Simulation summary

* otherwise H-covered Si(001)-2×1, reaction SiHCl3(g) → SiHCl2* + Cl* (dissociative adsorption; SiHCl2 goes to the P atom and Cl to the Si atom) at the two atoms of one dimer (bare Si and bare P), 2.36 nm² cell: r2SCAN+rVV10 zero-point correction to the adsorption energy before reaction 0.01 eV, zero-point correction to the reaction energy (from the separated reactants to the product) 0.02 eV
* gas-phase reaction WCl6 + NH3 → WCl5(NH2) + HCl: transition-state theory on PBE0-D3(BJ) (remark: not checked against measurements; the barrier from the reactants' complex may be much higher) log10 of the rate per molecule in s⁻¹ under 100 Pa of the co-reactant (200 °C) -4.8, log10 of the rate per molecule in s⁻¹ under 100 Pa of the co-reactant (300 °C) -3.5, log10 of the rate per molecule in s⁻¹ under 100 Pa of the co-reactant (400 °C) -2.5
* diamond-cubic Ge in Fd-3m, vacancy of Ge next to interstitial F, net spin 0 μB at charge +1 and 1 μB at charge 0: r2SCAN + one-dimensional multiphonon theory with HSE06 coupling (remark: one charge would lose its carrier to a band; such values missed their lab check badly, and real capture can be far faster) direct multiphonon capture cross-section at 300 K (hole capture at charge 0) 4.1e-15 cm²
* free-standing Hf₀.₅Zr₀.₅O₂ slab (parent phase: monoclinic P21/c, orientation: (111), cation layers: 5), ordering: alternating Hf/Zr planes, added O (as peroxide): 4 per face per cell, cell area: 49 Å²: r2SCAN+rVV10 (remark: not checked against measurements) spacing between cation layers 1 and 2 (counted from the face with the higher vacuum level) 2.850 Å, spacing between cation layers 2 and 3 (counted from the face with the higher vacuum level) 2.839 Å, spacing between cation layers 3 and 4 (counted from the face with the higher vacuum level) 2.839 Å, spacing between cation layers 4 and 5 (counted from the face with the higher vacuum level) 2.837 Å